[HSE06+D3] chalcopyrite CdGeAs2 [I-42d]: formation energy = -0.09 eV per atom; vs experiment: formation enthalpy -64.8 kJ/mol
[r²SCAN] Sn2Nb [P6_222]: formation energy = -0.08 eV per atom
[r2SCAN+rVV10] Zn2CdMg2S5 [Imm2]: formation energy = -1.20 eV per atom
[r²SCAN] Zn2La4O [Fd-3m]: formation energy = -1.05 eV per atom
[r²SCAN] strontium digermanide [Pnma]: formation energy = -0.56 eV per atom
[HSEsol] HgMg2Te3 [Imm2]: formation energy = -0.76 eV per atom
[r²SCAN] Bi10Ba8O27 [R-3]: formation energy = -1.84 eV per atom
[r²SCAN] Cd2Ag3Ba [P6/mmm]: formation energy = -0.22 eV per atom
[r²SCAN] Hf3KTe6 [P-3m1]: formation energy = -1.02 eV per atom
[r2SCAN+U] V2TiO6 [P4_2/mnm]: formation energy = -2.73 eV per atom
[r2SCAN+U] NiLi4Sb2O8 [P2_1/c]: formation energy = -1.76 eV per atom
[HSE06] InHg2CuSe4 [I-4]: formation energy = -0.46 eV per atom
[r2SCAN+rVV10] Fe7Ta6 [R-3m]: formation energy = -0.10 eV per atom
[r²SCAN] CuNb2Si2 [Immm]: formation energy = -0.55 eV per atom
[r2SCAN+U] Mn3Cr(PO4)4 [P-1]: formation energy = -2.37 eV per atom
[r²SCAN] GaCuZr4 [P4/mcc]: formation energy = -0.30 eV per atom
[r2SCAN+U] V4YGd3O16 [C222]: formation energy = -3.19 eV per atom
[r²SCAN] Zn2PtCa [Cmcm]: formation energy = -0.66 eV per atom
[r²SCAN] AlZnGd [P6_3/mmc]: formation energy = -0.48 eV per atom
[r²SCAN] Nd3PS3 [R3c]: formation energy = -2.21 eV per atom
[r²SCAN] beta-La2WO6 [P212121]: formation energy = -3.27 eV per atom; vs experiment: La2WO6 (phase not stated): formation enthalpy -2807 kJ/mol
[r²SCAN] WAl2O6 [P4_2/mnm]: formation energy = -2.85 eV per atom
[r2SCAN+U] MgV3O7 [Pnma]: formation energy = -2.57 eV per atom
[r2SCAN+rVV10] NaAsS2 [P2_1/c]: formation energy = -0.72 eV per atom
[r2SCAN+rVV10] Sc3YS6 [P2_1/m]: formation energy = -2.26 eV per atom
[r²SCAN] Al7YN8 [Cm]: formation energy = -1.52 eV per atom
[HSE06] GaTmO3 [P6_3cm]: formation energy = -2.90 eV per atom
[r²SCAN] Ti6ON2 [P-31m]: formation energy = -1.62 eV per atom
[HSEsol] wurtzite gallium(III) antimonide [P6_3mc]: formation energy = -0.22 eV per atom; vs experiment: GaSb (F-43m): formation enthalpy -41.8 kJ/mol, or -0.217 eV/atom (298 K)
[r²SCAN] SnCaBa [Pnma]: formation energy = -0.83 eV per atom
[r²SCAN] Rh2NiTe2 [Ibam]: formation energy = -0.28 eV per atom
[r²SCAN] LuOF [P21/c]: formation energy = -4.15 eV per atom